{"compound": "clean Cu(111)", "system": "reaction [C6H6N]* + Hf(OtBu)4 → OtBu* + [C6H6N]Hf(OtBu)3 (Hf(OtBu)4 = tetrakis(tert-butoxo)hafnium) at a full inhibitor layer of aniline (bound by aniline → C6H6N* + ½ H2; 5.4 per nm²), 1.48 nm² surface unit cell, gas-phase pressure of 10 Pa", "method": "transition-state theory on optB88-vdW//r2SCAN+rVV10", "remark": "not checked against measurements; a surface atom is drawn up, over an unknown barrier; an inhibitor lifts off the surface, over an unknown barrier; an unconfirmed saddle; with estimated vibrations", "log10 of the net turnover frequency in s⁻¹ at 150 °C, neglecting competing reactions": -19.9, "log10 of the net turnover frequency in s⁻¹ at 250 °C, neglecting competing reactions": -17.8, "log10 of the net turnover frequency in s⁻¹ at 350 °C, neglecting competing reactions": -14.8}
{"compound": "non-crystalline Al2O3 with 7.2 surface OH groups per square nanometer", "system": "reaction O-H* + HfI4 → O-HfI3* + HI, 1.11 nm² surface unit cell, gas-phase pressure of 10 Pa", "method": "transition-state theory on ωB97M-V//r2SCAN+rVV10", "remark": "r2SCAN+rVV10 missed its lab check on sticking probabilities; a higher saddle may lie on the way; a lower path may exist; includes a surface proton's move; one patch of a glass that a learned potential made; other bonds change too; the slab has a lower form", "log10 of the net turnover frequency in s⁻¹ at 150 °C, neglecting competing reactions": -0.8, "log10 of the net turnover frequency in s⁻¹ at 250 °C, neglecting competing reactions": 2.2, "log10 of the net turnover frequency in s⁻¹ at 350 °C, neglecting competing reactions": 3.7, "log10 of the net turnover frequency in s⁻¹ at 450 °C, neglecting competing reactions": 3.9}
{"compound": "amorphous Si3N4 with 4.3 NH2 and 4.3 NH per nm²", "system": "reaction [C4H10O3Si]H* + HfCl4 → [C4H10O3Si]HfCl3* + HCl at a full inhibitor layer of butyltrihydroxysilane (bound by Si(nBu)(OH)3 + NH2* → SiC4H11O3* + NH3; 3.4 per nm²), less one molecule per cell,, 1.16 nm² cell, gas at 10 Pa", "method": "transition-state theory on rev-vdW-DF2//r2SCAN+rVV10", "remark": "not checked against measurements; its edge-sharing tetrahedra may be unusually reactive; no saddle was found; one patch of a glass that a learned potential made; the products lie above the transition state; the reference layer relaxed to a lower form; the slab has a lower form; with estimated vibrations", "log10 of the net turnover frequency in s⁻¹ at 150 °C, neglecting competing reactions": 4.0, "log10 of the net turnover frequency in s⁻¹ at 250 °C, neglecting competing reactions": 4.1, "log10 of the net turnover frequency in s⁻¹ at 350 °C, neglecting competing reactions": 4.0}
{"compound": "amorphous SiO2 with 4.1 OH per nm²", "system": "reaction O-H* + BCl3 → O-BCl2* + HCl, 1.45 nm² cell, gas at 10 Pa", "method": "transition-state theory on ωB97M-V//r2SCAN+rVV10", "remark": "r2SCAN+rVV10 missed its lab check on sticking probabilities; one patch of a glass that a learned potential made; the slab has a lower form", "log10 of the net turnover frequency in s⁻¹ at 150 °C, neglecting competing reactions": 4.3, "log10 of the net turnover frequency in s⁻¹ at 250 °C, neglecting competing reactions": 3.8, "log10 of the net turnover frequency in s⁻¹ at 350 °C, neglecting competing reactions": 3.3, "log10 of the net turnover frequency in s⁻¹ at 450 °C, neglecting competing reactions": 2.9}
{"compound": "clean Ru(0001)", "system": "reaction [C4H9S]* + TiCl4 → Cl* + [C4H9S]TiCl3 at a full inhibitor layer of butanethiol (bound by BuSH → C4H9S* + ½ H2; 5.7 per nm²), less one molecule per cell,, 1.57 nm² surface unit cell, gas-phase pressure of 10 Pa", "method": "transition-state theory on rev-vdW-DF2//r2SCAN+rVV10", "remark": "not checked against measurements; each molecule is taken to wait as the bound ion; from a constrained structure, not a true saddle; the adsorbed precursor is ionized, so this holds only at about one per cell; the products lie above the transition state; the separated products may be too high; the top may be a constrained point on the way into the layer; with estimated vibrations", "log10 of the net turnover frequency in s⁻¹ at 150 °C, neglecting competing reactions": -14.9, "log10 of the net turnover frequency in s⁻¹ at 250 °C, neglecting competing reactions": -8.4, "log10 of the net turnover frequency in s⁻¹ at 350 °C, neglecting competing reactions": -4.1}
{"compound": "clean Mo(110)", "system": "reaction Hhfac → hfac* + H* (by O-H scission; Hhfac = hexafluoroacetylacetone (enol)), 1.12 nm² surface unit cell, gas-phase pressure of 10 Pa", "method": "transition-state theory on rev-vdW-DF2//r2SCAN+rVV10", "remark": "this method missed its lab check on sticking probabilities; a lower path may exist; with estimated vibrations", "log10 of the net turnover frequency in s⁻¹ at 150 °C, neglecting competing reactions": 4.2, "log10 of the net turnover frequency in s⁻¹ at 250 °C, neglecting competing reactions": 4.2, "log10 of the net turnover frequency in s⁻¹ at 350 °C, neglecting competing reactions": 4.2, "log10 of the net turnover frequency in s⁻¹ at 450 °C, neglecting competing reactions": 4.1}
{"compound": "clean Co(0001)", "system": "reaction TiCl4 → TiCl3* + Cl*, 0.84 nm² surface unit cell, gas-phase pressure of 10 Pa", "method": "transition-state theory on rev-vdW-DF2//r2SCAN+rVV10", "remark": "this method missed its lab check on sticking probabilities; the product can fall back, so it assumes a further step that takes 1 s", "log10 of the net turnover frequency in s⁻¹ at 150 °C, neglecting competing reactions": 0.4, "log10 of the net turnover frequency in s⁻¹ at 250 °C, neglecting competing reactions": 0.4, "log10 of the net turnover frequency in s⁻¹ at 350 °C, neglecting competing reactions": 0.4, "log10 of the net turnover frequency in s⁻¹ at 450 °C, neglecting competing reactions": 0.4}
{"compound": "clean TiN(100) surface", "system": "reaction [C2H6N]* + Ru(dmbd)(CO)3 → [C2H6N]Ru(dmbd)(CO)2* + CO (Ru(dmbd)(CO)3 = tricarbonyl(2,3-dimethylbutadiene)ruthenium) at a full inhibitor layer of bis(dimethylamino)dimethylsilane (bound by SiMe2(NMe2)2 → SiC4H12N* + C2H6N*; 1.1 per nm²), 1.78 nm² surface unit cell, gas-phase pressure of 10 Pa", "method": "transition-state theory on optB88-vdW//r2SCAN+rVV10", "remark": "not checked against measurements; from a constrained structure, not a true saddle; its electronic state is in doubt; with estimated vibrations", "log10 of the net turnover frequency in s⁻¹ at 150 °C, neglecting competing reactions": -15.4, "log10 of the net turnover frequency in s⁻¹ at 250 °C, neglecting competing reactions": -13.1, "log10 of the net turnover frequency in s⁻¹ at 350 °C, neglecting competing reactions": -11.6}
{"compound": "amorphous HfO2 with 6.7 OH per nm²", "system": "reaction HfI4 → HfI3* + I*, 1.19 nm² cell, gas at 10 Pa", "method": "transition-state theory on optB88-vdW//r2SCAN+rVV10", "remark": "r2SCAN+rVV10 missed its lab check on sticking probabilities; one patch of a glass that a learned potential made; the product can fall back, so it assumes a further step that takes 1 s", "log10 of the net turnover frequency in s⁻¹ at 150 °C, neglecting competing reactions": -4.7, "log10 of the net turnover frequency in s⁻¹ at 250 °C, neglecting competing reactions": -3.9, "log10 of the net turnover frequency in s⁻¹ at 350 °C, neglecting competing reactions": -3.4, "log10 of the net turnover frequency in s⁻¹ at 450 °C, neglecting competing reactions": -3.0}
{"compound": "non-crystalline TiO2 with 4.1 surface OH groups per square nanometer", "system": "reaction O-H* + HfCl4 → O-HfCl3* + HCl at a full inhibitor layer of acetylacetone (enol) (bound by Hacac + OH* → C5H7O2* + H2O; 2.0 per nm²), less one molecule per cell,, 1.46 nm² surface unit cell, gas-phase pressure of 10 Pa", "method": "transition-state theory on ωB97M-V//r2SCAN+rVV10", "remark": "not checked against measurements; one patch of a glass that a learned potential made; with estimated vibrations", "log10 of the net turnover frequency in s⁻¹ at 150 °C, neglecting competing reactions": 1.8, "log10 of the net turnover frequency in s⁻¹ at 250 °C, neglecting competing reactions": 3.7, "log10 of the net turnover frequency in s⁻¹ at 350 °C, neglecting competing reactions": 4.1}
{"compound": "clean W(110)", "system": "reaction Ru(tmm)(CO)3 → C7H5O3Ru* + H* (by C-H scission; Ru(tmm)(CO)3 = tricarbonyl(trimethylenemethane)ruthenium) at a full inhibitor layer of aniline (bound by aniline → C6H6N* + ½ H2; 2.0 per nm²), 1.48 nm² surface unit cell, gas-phase pressure of 10 Pa", "method": "transition-state theory on rev-vdW-DF2//r2SCAN+rVV10", "remark": "not checked against measurements; assumes that the H is carried off; no path to this product was searched; with estimated vibrations", "log10 of the net turnover frequency in s⁻¹ at 150 °C, neglecting competing reactions": -29.2, "log10 of the net turnover frequency in s⁻¹ at 250 °C, neglecting competing reactions": -21.1, "log10 of the net turnover frequency in s⁻¹ at 350 °C, neglecting competing reactions": -15.6}
{"compound": "hydroxylated rutile SnO2(110), with 4.7 terminal OH and 4.7 bridging OH per nm²", "system": "reaction SiMe3(NMe2) → SiC5H15N(H)* (in which the surface's O-H bond parts, with what it took from the surface in brackets; SiMe3(NMe2) = (dimethylamino)trimethylsilane), 1.29 nm² surface unit cell, gas-phase pressure of 10 Pa", "method": "transition-state theory on optB88-vdW//r2SCAN+rVV10", "remark": "r2SCAN+rVV10 missed its lab check on sticking probabilities; a lower, reacted state exists; no saddle was found; sensitive to the slab's thickness; the product can fall back, so it assumes a further step that takes 1 s; with estimated vibrations", "log10 of the net turnover frequency in s⁻¹ at 150 °C, neglecting competing reactions": -3.8, "log10 of the net turnover frequency in s⁻¹ at 250 °C, neglecting competing reactions": -6.0, "log10 of the net turnover frequency in s⁻¹ at 350 °C, neglecting competing reactions": -7.5, "log10 of the net turnover frequency in s⁻¹ at 450 °C, neglecting competing reactions": -8.6}
{"compound": "non-crystalline Ta2O5 with 4.7 surface OH groups per square nanometer", "system": "reaction OH* + AcOH → OAc* + H2O (AcOH = acetic acid), 1.27 nm² surface unit cell, gas-phase pressure of 10 Pa", "method": "transition-state theory on rev-vdW-DF2//r2SCAN+rVV10", "remark": "this method missed its lab check on sticking probabilities; an approximate top, which may be no true saddle; an upper limit; one patch of a glass that a learned potential made; the slab has a lower form; with estimated vibrations", "log10 of the net turnover frequency in s⁻¹ at 150 °C, neglecting competing reactions": 3.8, "log10 of the net turnover frequency in s⁻¹ at 250 °C, neglecting competing reactions": 4.5, "log10 of the net turnover frequency in s⁻¹ at 350 °C, neglecting competing reactions": 4.4, "log10 of the net turnover frequency in s⁻¹ at 450 °C, neglecting competing reactions": 4.3}
{"compound": "bare (001) face of TiSi2 in the C54 structure (Strukturbericht notation)", "system": "reaction MoO2Cl2 → MoO2Cl* + Cl* at a full inhibitor layer of butanethiol (bound by BuSH → C4H9S* + H*; 5.1 per nm²), less one molecule per cell,, 1.57 nm² surface unit cell, gas-phase pressure of 10 Pa", "method": "transition-state theory on optB88-vdW//r2SCAN+rVV10", "remark": "not checked against measurements; from a constrained structure, not a true saddle; other bonds change too; the product can fall back, so it assumes a further step that takes 1 s; the slab has a lower form; with estimated vibrations", "log10 of the net turnover frequency in s⁻¹ at 250 °C, neglecting competing reactions": 2.4, "log10 of the net turnover frequency in s⁻¹ at 400 °C, neglecting competing reactions": 1.6, "log10 of the net turnover frequency in s⁻¹ at 550 °C, neglecting competing reactions": -0.9}
{"compound": "Si(110):H with one Si–H bond per top-layer atom", "system": "reaction Si-H* + Si2H6 → Si-SiH2(SiH3)* + H2, 1.25 nm² surface unit cell, gas-phase pressure of 10 Pa", "method": "transition-state theory on rev-vdW-DF2//r2SCAN+rVV10", "remark": "this method missed its lab check on sticking probabilities; with estimated vibrations", "log10 of the net turnover frequency in s⁻¹ at 150 °C, neglecting competing reactions": -25.3, "log10 of the net turnover frequency in s⁻¹ at 250 °C, neglecting competing reactions": -20.2, "log10 of the net turnover frequency in s⁻¹ at 350 °C, neglecting competing reactions": -16.7, "log10 of the net turnover frequency in s⁻¹ at 450 °C, neglecting competing reactions": -14.2}
{"compound": "amorphous MoO3 with 4.1 OH per nm² (a model of molybdenum's native oxide)", "system": "reaction O-H* + MoO2Br2 → O-MoO2Br* + HBr, 1.46 nm² cell, gas at 10 Pa", "method": "transition-state theory on rev-vdW-DF2//r2SCAN+rVV10", "remark": "this method missed its lab check on sticking probabilities; an upper limit; from a constrained structure, not a true saddle; one patch of a glass that a learned potential made; with estimated vibrations", "log10 of the net turnover frequency in s⁻¹ at 150 °C, neglecting competing reactions": -3.8, "log10 of the net turnover frequency in s⁻¹ at 250 °C, neglecting competing reactions": -3.3, "log10 of the net turnover frequency in s⁻¹ at 350 °C, neglecting competing reactions": -2.9, "log10 of the net turnover frequency in s⁻¹ at 450 °C, neglecting competing reactions": -2.6}